Simulation summary

At the PBEsol level, Zr4Cd (I4/mmm) (remark: doubtful) shows a Drude ħω_p (ab-plane component) of 4.005 eV.
At the PBEsol level, AlGaTi (P4/nmm, no. 129) (remark: doubtful) shows a Drude ħω_p (ab-plane component) of 3.190 eV.
At the PBEsol level, Rh3Si (P4/mmm, no. 123) shows a Drude ħω_p (ab-plane component) of 5.833 eV, an intraband plasma frequency ω_p (E ∥ c) of 4.425 eV, a ρ_0λ averaged over transport directions of 6.665 10⁻¹⁶ Ω m², a basal-plane ρλ of 6.072 10⁻¹⁶ Ω m², a c-axis resistivity–mean free path product of 8.284 10⁻¹⁶ Ω m² and a Voigt-Reuss-Hill Poisson ratio ν_VRH of 0.314.
At the r2SCAN level, IrLaCa (P3m1, no. 156) (remark: doubtful) shows a Drude ħω_p (ab-plane component) of 2.068 eV and a basal-plane ρλ of 49.02 10⁻¹⁶ Ω m².
According to r2SCAN, NiZrSi4 (R-3m, no. 166) (remark: doubtful) has a Drude ħω_p (ab-plane component) of 2.740 eV, an intraband plasma frequency ω_p (E ∥ c) of 4.171 eV and a c-axis resistivity–mean free path product of 17.45 10⁻¹⁶ Ω m².
At the PBEsol level, RuVHf2 (P4/mmm, no. 123) (remark: not the ground state) shows a Drude ħω_p (ab-plane component) of 5.859 eV, an intraband plasma frequency ω_p (E ∥ c) of 4.993 eV, a ρ_0λ averaged over transport directions of 6.732 10⁻¹⁶ Ω m², a basal-plane ρλ of 6.102 10⁻¹⁶ Ω m², a c-axis resistivity–mean free path product of 8.480 10⁻¹⁶ Ω m² and a Voigt-Reuss-Hill Poisson ratio ν_VRH of 0.302.
At the PBEsol level, Sn2CuSb (R-3m, no. 166) (on the lattice of AuSn2Sb) (remark: doubtful) shows a Drude ħω_p (ab-plane component) of 7.262 eV.
At the PBEsol level, ZrRhPtIn (I-4m2) (remark: doubtful) shows a Drude ħω_p (ab-plane component) of 1.578 eV and a basal-plane ρλ of 77.41 10⁻¹⁶ Ω m².
At the r2SCAN level, Zr3La (P4/mmm, no. 123) (remark: doubtful) shows a Drude ħω_p (ab-plane component) of 4.856 eV.